First-principles data

gaseous In(iPr)2 (name: diisopropylindium) was studied in CCSD(T)//ωB97X-D3(BJ) (remark: not checked against measurements), where its vertical ionization energy equals 6.34 eV, its adiabatic ionization energy equals 5.58 eV, its vertical electron affinity equals 0.97 eV, its adiabatic electron affinity equals 1.43 eV and its anion vertical detachment energy equals 1.64 eV.
Within PBE0-D3(BJ)//ωB97X-D3(BJ), gaseous SbH2(NEt2) (name: (diethylamido)dihydridoantimony) (remark: not checked against measurements) is found to have a vertical ionization energy of 7.86 eV.
gaseous MoOCl(OiPr) (name: chloro(isopropoxo)oxomolybdenum) was studied in CCSD(T)//ωB97X-D3(BJ) (remark: not checked against measurements), where its vertical ionization energy equals 8.26 eV, its adiabatic ionization energy equals 7.91 eV, its vertical electron affinity equals 1.38 eV, its adiabatic electron affinity equals 1.57 eV and its anion vertical detachment energy equals 1.67 eV.
gaseous SeH(hmds) (name: (bis(trimethylsilyl)amido)hydridoselenium) was studied in ωB97M-V//ωB97X-D3(BJ) (remark: not checked against measurements), where its vertical ionization energy equals 8.61 eV, its adiabatic ionization energy equals 7.36 eV and its adiabatic electron affinity equals 0.81 eV.
Within CCSD(T)//ωB97X-D3(BJ), gaseous SnCl2(OiPr) (name: dichloro(isopropoxo)tin) (remark: not checked against measurements) is found to have a vertical ionization energy of 8.94 eV, a vertical electron affinity of 3.00 eV, an adiabatic electron affinity of 3.89 eV and an anion vertical detachment energy of 4.52 eV.
Within CCSD(T)//ωB97X-D3(BJ), gaseous RuHCl3 (name: trichlorohydridoruthenium) (remark: not checked against measurements; a ground state's spin is unsure; this method's vertical and adiabatic electronic energies are in an impossible order, so at least one is poor) is found to have a vertical ionization energy of 9.49 eV and an adiabatic ionization energy (the cation is rearranged) of 9.57 eV.
gaseous Hf(OMe)4(OMe2) (name: (dimethyl ether)tetramethoxohafnium) was studied in B2GP-PLYP-D3(BJ)//ωB97X-D3(BJ) (remark: not checked against measurements), where its vertical ionization energy equals 9.12 eV and its adiabatic ionization energy (the cation is rearranged) equals 7.97 eV.
gaseous Nb(O)HEt2 (name: diethylhydridooxoniobium) was studied in r2SCAN-D4//ωB97X-D3(BJ) (remark: not checked against measurements), where its vertical ionization energy equals 8.49 eV, its adiabatic ionization energy (the cation is rearranged) equals 7.05 eV, its adiabatic electron affinity (the anion is rearranged) equals 0.66 eV and its anion vertical detachment energy (the anion is rearranged) equals 1.09 eV.
gaseous SbMe2(OiPr) (name: isopropoxodimethylantimony) was studied in r2SCAN-D4//ωB97X-D3(BJ) (remark: not checked against measurements), where its vertical ionization energy equals 8.26 eV and its adiabatic ionization energy equals 7.82 eV.
gaseous Ti(NMe2)3(OSiH3) (name: tris(dimethylamido)(siloxo)titanium) was studied in B2GP-PLYP-D3(BJ)//ωB97X-D3(BJ) (remark: not checked against measurements), where its vertical ionization energy equals 7.88 eV, its adiabatic ionization energy equals 6.99 eV, its adiabatic electron affinity equals 0.24 eV and its anion vertical detachment energy equals 0.91 eV.
Within PBE0-D3(BJ)//ωB97X-D3(BJ), gaseous SbH2(OSiMe3) (name: dihydrido(trimethylsiloxo)antimony) (remark: not checked against measurements) is found to have a vertical ionization energy of 9.23 eV, an adiabatic ionization energy (the cation is in loosely held pieces) of 8.28 eV, an adiabatic electron affinity of 0.34 eV and an anion vertical detachment energy of 2.08 eV.